Simulation summary

crystal; space group; system; functional; remark; E_f [eV]
tetragonal ZrIr₂Pt; P4/mmm, No. 123; neutral antisite Pt on the Ir sublattice (Pt_{Ir}), 32-atom simulation cell, with respect to the elemental phases; HSE06; doubtful: it includes the strain energy of another functional's geometry; -0.38
monoclinic ordered Ta₀.₅Nb₀.₅P; C2, No. 5; neutral Ta vacancy (V_{Ta}) (site 2 of 2), 36-atom simulation cell, with respect to the elemental phases; PET-OMat-S (machine-learned potential); -; 3.69
Tl2PdBr4; P4/mmm; neutral Br-on-Pd antisite, 28-atom cell, from the pure elements; PET-OMat-S (machine-learned potential); -; 1.47
tetragonal Sc₂HfPt₉; P4/mmm, No. 123; neutral antisite Hf on the Sc sublattice (Hf_{Sc}), 24-atom simulation cell, with respect to the elemental phases; LDA; doubtful: it includes the strain energy of another functional's geometry; -0.39
Mn2Pd7Sn3; I4/mmm; neutral Pd vacancy (next to 8 Pd and 6 Sn), 24-atom cell, from the pure elements; HSE06; doubtful: it includes the strain energy of another functional's geometry; 1.30
Zr6CoSe2; P31m; neutral Co-on-Zr antisite (14-fold site), 27-atom cell, from the pure elements; PBEsol; -; 1.22
Sr2Pt3InGe4; P-4m2; neutral Pt-on-Ge antisite (site 2 of 3), 30-atom cell, from the pure elements; r2SCAN; -; 0.56
tetragonal ordered K₀.₅Na₀.₅AlSi; P4mm, No. 99; neutral Na vacancy (V_{Na}), 48-atom simulation cell, with respect to the elemental phases; PET-OMat-S+D3(BJ) (machine-learned potential); -; 0.99
rhombohedral ZrTa₃C₄; R3̄m, No. 166; neutral Zr vacancy (V_{Zr}), 32-atom simulation cell, with respect to the elemental phases; r2SCAN; -; 5.82
monoclinic ordered InAs₀.₂Sb₀.₈; Cm, No. 8; neutral Sb vacancy (V_{Sb}) (site 2 of 2), 30-atom simulation cell, with respect to the elemental phases; LDA; doubtful: it includes the strain energy of another functional's geometry; 2.72
tetragonal CaLa₂Zn₃; P4/mmm, No. 123; neutral Zn vacancy (V_{Zn}) (next to 8 La), 24-atom simulation cell, with respect to the elemental phases; PBEsol; -; 1.00
orthorhombic Hf₃NbCN₂; Imm2, No. 44; neutral Nb vacancy (V_{Nb}), 35-atom simulation cell, with respect to the elemental phases; PET-OMAD-S (machine-learned potential); -; 4.01
rhombohedral Y₈CSe₃S₄; R3̄m, No. 166; neutral antisite S on the Se sublattice (S_{Se}), 32-atom simulation cell, with respect to the elemental phases; MS-B86bl; doubtful: it includes the strain energy of another functional's geometry; -0.49
Hf5Mo5Ge6; P321; neutral Mo vacancy (13-fold site), 32-atom cell, from the pure elements; LDA; doubtful: it includes the strain energy of another functional's geometry; 1.34
trigonal Sc₃Ru₂In₃; P31m, No. 157; neutral antisite In on the Sc sublattice (In_{Sc}), 24-atom simulation cell, with respect to the elemental phases; optPBE-vdW; doubtful: it includes the strain energy of another functional's geometry; 1.45
orthorhombic ScTi₃; Pmmn, No. 59; neutral Ti vacancy (V_{Ti}) (site 1 of 2), 32-atom simulation cell, Ti-rich chemical potentials; MACE-MPA-0 (machine-learned potential); -; 1.85
monoclinic TiMnO₄; P2₁/c, No. 14; neutral O vacancy (V_{O}) (next to 2 Mn and 1 Ti), 36-atom simulation cell, with respect to the elemental phases; PBEsol; -; 3.03
tetragonal VCuGa₂; P4/mmm, No. 123; neutral antisite vanadium on the Ga sublattice, 32-atom simulation cell, with respect to the elemental phases; r2SCAN; -; 0.51
tetragonal Cr₂Pd₉Sb; P4/mmm, No. 123; neutral Pd vacancy (V_{Pd}) (site 2 of 4), 24-atom simulation cell, with respect to the elemental phases; AM05; doubtful: it includes the strain energy of another functional's geometry; 2.00
PtInF6; P-1; neutral Pt vacancy, 32-atom cell, from the pure elements; HSE06; doubtful: it includes the strain energy of another functional's geometry; -1.32
Hf4ZnInN2; P-6m2; neutral Zn-on-In antisite, 32-atom cell, from the pure elements; PBEsol; -; 0.38
tetragonal Cu₂Ge; P4/nmm, No. 129; neutral interstitial Ge (Geᵢ), 24-atom simulation cell, Cu-rich chemical potentials; WC; doubtful: it includes the strain energy of another functional's geometry; 1.08
cubic Si₃As₄; P4̄3m, No. 215; neutral antisite As on the Si sublattice (As_{Si}), 28-atom simulation cell, As-rich chemical potentials; r2SCAN; -; 0.82
trigonal Ba₆RhSb₂; P31m, No. 157; neutral C at an interstitial site (Cᵢ), 27-atom simulation cell, with respect to the elemental phases; vdW-DF-C09; doubtful: it includes the strain energy of another functional's geometry; 0.50
RhCo2Ni; P4mm; neutral Rh vacancy, 32-atom cell, from the pure elements; PBEsol; -; 1.31
SnZrO3; R-3; neutral Zr interstitial, 40-atom cell, from the pure elements; optB86b-vdW; doubtful: it includes the strain energy of another functional's geometry; -1.36
triclinic ordered Cd₂Sn₂.₅Ge₀.₅O₈; P1̄, No. 2; neutral O vacancy (V_{O}) (site 5 of 8), 26-atom simulation cell, with respect to the elemental phases; WC; doubtful: it includes the strain energy of another functional's geometry; 2.54
orthorhombic Fe₅Pt₆Ni; Cmmm, No. 65; neutral antisite Fe on the Pt sublattice (Fe_{Pt}) (next to 6 Fe, 2 Ni and 4 Pt), 36-atom simulation cell, with respect to the elemental phases; PBEsol; -; 0.58
trigonal Ta₂MoSi₂C₅; P3m1, No. 156; neutral antisite C on the Mo sublattice (C_{Mo}), 40-atom simulation cell, with respect to the elemental phases; PBEsol; -; 2.20
tetragonal Ba₂Zn₄Ga₃Si; P4̄m2, No. 115; neutral Ga vacancy (V_{Ga}) (5-fold site), 30-atom simulation cell, with respect to the elemental phases; r2SCAN; -; 1.45
V2Rh9Al; P4/mmm; neutral V vacancy, 48-atom cell, from the pure elements; LDA; doubtful: it includes the strain energy of another functional's geometry; 4.29
triclinic ordered ZnS₀.₂₅Te₀.₇₅; P1, No. 1; neutral Te vacancy (V_{Te}) (site 1 of 3), 32-atom simulation cell, with respect to the elemental phases; PBEsol+D3(BJ); doubtful: it includes the strain energy of another functional's geometry; 3.25